Q: What does r2SCAN give for TiGaN (P4/nmm, #129)?
A: The formation energy is -1.24 eV/atom.

Q: What does r2SCAN give for OsReTa (I4mm, #107)?
A: The formation energy is 0.01 eV/atom.

Q: What does r2SCAN+rVV10 give for Au₂PbO₅ (P1, #1)?
A: The formation energy is -0.49 eV/atom.

Task: estimate the r2SCAN result for NiLaO₂ (P4/mmm, #123).
Answer: formation energy -2.45 eV/atom

Q: What does r2SCAN give for CrTi₃C (P4̄m2, #115)?
A: The formation energy is -0.41 eV/atom.

Q: What does r2SCAN0 give for LiRaCl3 (Pnma)?
A: The formation energy is -2.61 eV/atom.

Task: estimate the r2SCAN+U result for RuFeY₂O₇ (Imma, #74).
Answer: formation energy -2.62 eV/atom

Q: What does r2SCAN+rVV10 give for IrAuO₄ (R3̄m, #166)?
A: The formation energy is -0.50 eV/atom.

Q: What does r2SCAN give for ZnHfN (Pc) (no spin)?
A: The formation energy is -1.20 eV/atom.

Q: What does r2SCAN give for Rb2K4NaMg8Ga8NH2O2F48 (P1)?
A: The formation energy is -3.08 eV/atom.

Task: estimate the r2SCAN result for AuZnF₃ (P2₁/m, #11).
Answer: formation energy -1.79 eV/atom

Q: What does r2SCAN give for In₂SrBaSe₅ (Cmc2₁, #36)?
A: The formation energy is -1.43 eV/atom.

Q: What does r2SCAN give for NaAl(CO3)(OH)2 (Imma)?
A: The formation energy is -1.97 eV/atom.
Measurements on NaAl(CO3)(OH)2 (Imma) find a formation enthalpy of -1964 kJ/mol (dawsonite, 298.15 K).

Q: What does r2SCAN give for IrIn₂O₅ (C2/m, #12)?
A: The formation energy is -1.39 eV/atom.

Task: estimate the r2SCAN result for Be₃Ni (Fm3̄m, #225).
Answer: formation energy -0.26 eV/atom

Q: What does r2SCAN+rVV10 give for HfP₂ (P2₁/m, #11)?
A: The formation energy is -1.01 eV/atom.

Q: What does r2SCAN give for Y₃BO₃N₂ (R3m, #160)?
A: The formation energy is -2.78 eV/atom.

Q: What does r2SCAN give for ZrCaSe₃ (C2/m, #12)?
A: The formation energy is -1.84 eV/atom.

Task: estimate the r2SCAN+rVV10 result for Al₂BeGe₂As₄ (P2₁/c, #14).
Answer: formation energy -0.34 eV/atom

Q: What does r2SCAN give for Al2NbO5 (P21/c)?
A: The formation energy is -3.03 eV/atom.

Task: estimate the r2SCAN+rVV10 result for AlSc₃Te₆ (P3̄m1, #164) (spin-restricted).
Answer: formation energy -1.18 eV/atom

Q: What does r2SCAN+rVV10 give for NbTi₃As₅ (C2/m, #12)?
A: The formation energy is -0.87 eV/atom.

Q: What does r2SCAN+rVV10 give for Ga4Al2Te3S3 (Cmc21)?
A: The formation energy is -0.65 eV/atom.

Task: estimate the HSE06 result for TiCuLa₂O₆ (I4̄m2, #119).
Answer: formation energy -2.86 eV/atom